DFT-r2SCAN run on Ca3Si2B14 (space group I4/mmm), spin polarisation off finished: volumetric mass density = 2.67 g/cm3, atomisation energy per atom = 5.73 eV atom⁻¹, D(E_F) = 0.09 per eV per atom
r²SCAN+rVV10 run on NaCs3Cl2 (space group P-3m1) finished: volumetric mass density = 2.63 g/cm3, decomposition energy (negative if stable) = 77 meV atom⁻¹, atomisation energy per atom = 2.50 eV atom⁻¹, D(E_F) = 0.31 per eV per atom
DFT-r2SCAN run on AgPN2 (space group I-42d) finished: volumetric mass density = 6.28 g/cm3, decomposition energy (negative if stable) = 130 meV atom⁻¹
r²SCAN+rVV10 run on Tl2BrCl (space group Pmn21) finished: volumetric mass density = 6.99 g/cm3, decomposition energy (negative if stable) = 17 meV atom⁻¹, atomisation energy per atom = 2.94 eV atom⁻¹
DFT-r2SCAN run on β-nickel monoaluminide finished: volumetric mass density = 6.06 g/cm3, decomposition energy (negative if stable) = -57 meV atom⁻¹, atomisation energy per atom = 4.80 eV atom⁻¹, D(E_F) = 0.39 per eV per atom [experiment: density = 5.9 g/cm³ (298 K)]
DFT-r2SCAN run on Na14Bi5 (space group C2/m) finished: volumetric mass density = 4.16 g/cm3, decomposition energy (negative if stable) = 25 meV atom⁻¹, atomisation energy per atom = 1.87 eV atom⁻¹, D(E_F) = 0.47 per eV per atom
r²SCAN+U run on Mn5Na2O10 (space group C2/m) finished: volumetric mass density = 4.17 g/cm3
DFT-r2SCAN run on MnNpF6 (space group P21/m) finished: volumetric mass density = 6.96 g/cm3, decomposition energy (negative if stable) = 13 meV atom⁻¹, atomisation energy per atom = 5.18 eV atom⁻¹